First-principles data

1. Si3C (C2/m): Tersoff (force field) lowest optical phonon frequency at Γ (imaginary shown as negative) 147.6 cm⁻¹